DFT results

Task: estimate the r2SCAN result for Cu6Si (21-37) [R-3m, no. 166].
Answer: surface formation energy 1.53 J/m^2